Computed values

amorphous SiO2 with 4.1 OH per nm², band of the Si-O stretch of OH bonded to Si (mixed with the motion of the slab's own bonds; one mode per cell) at the reacting site after the step O-H* + SiPh(OMe)3 → O-SiPh(OMe)2* + MeOH, 1.5 nm² cell by r²SCAN+rVV10 (remark: one small patch, and a learned potential made the glass; the product may have lower forms) → mean length of the bonds involved in the stretch 1.607 angstrom, k_∥ (Cartesian, interatomic, along the bond) 29.8 eV/Å², contribution of the assigned motion to the band 69 %
(2×1) phase of Cl-covered Si(001), band of the symmetric Si-Cl stretch of Cl bonded to Si (mixed with the motion of the slab's own bonds; Si-Si stretch of Si bonded to three Cl and Si; one mode per cell) at the reacting site after the step SiCl2(g) + Cl* → SiCl3* (at a surface Si atom), 2.4 nm² supercell by r²SCAN+rVV10 (remark: the product may have lower forms) → mean length of the bonds involved in the stretch 2.035 angstrom, k_∥ (Cartesian, interatomic, along the bond) 15.4 eV/Å²
H-saturated Ge(100)-2×1 (two H per dimer, one on each Ge), band of the antisymmetric Hf-N stretch of N bonded to two C and Hf (mixed with the rock of CH3 bonded to N; 2 modes per cell) at the reacting site after the step Ge-H* + Hf(NMe2)4 → Ge-Hf(NMe2)3* + HNMe2, 1.3 nm² supercell by GGA-PBEsol (remark: the product may have lower forms) → mean length of the bonds involved in the stretch 2.002 angstrom
β-Si3N4(0001) with 6.0 NH2 and 6.0 NH per nm², band of the symmetric N-H stretch of weakly hydrogen-bonded NH2 bonded to Si (2 modes per cell) at the reacting site after the step N-H* + Si(nPr)Cl3 → N-Si(nPr)Cl2* + HCl, 1.5 nm² cell by GGA-PBEsol (remark: the product may have lower forms) → mean length of the bonds involved in the stretch 1.023 angstrom
fluorinated monoclinic HfO2(-111), with 18.3 F per nm², band of the Hf-F stretch of F bonded to two Hf (mixed with the antisymmetric Hf-F stretch of F bonded to three Hf; skeletal bend at Hf bonded to five F and three O; 6 modes per cell), 1.3 nm² supercell by rev-vdW-DF2 → mean length of the bonds involved in the stretch 2.020 angstrom
hydroxylated α-Al2O3(0001), with 15.3 bridging OH per nm², band of the Mo-O stretch of O bonded to Al and Mo (one mode per cell) at the reacting site before the step O-MoF5* + H2O → O-MoF4(OH)* + HF (earlier: MoF6 binds at O-H and loses F as HF), 1.4 nm² cell by rev-vdW-DF2 → mean length of the bonds involved in the stretch 1.772 angstrom